{"compound": "hydroxylated m-HfO2(-111) with terminal and bridging OH coverages of 2.3 and 2.3 nm⁻²", "system": "O atom (in C4FeO4; bonded to C, and to Hf of the surface; one of 2 alike) of the adsorbed product of the step Fe(CO)5 → Fe(CO)4* + CO, surface coverage 0.76 nm⁻²", "method": "r²SCAN ΔSCF on r²SCAN+rVV10 geometries", "remark": "its lab check passed, but had no case like this; the product may have lower forms", "ΔBE_initial(O 1s) vs. substrate peak [eV]": 2.75}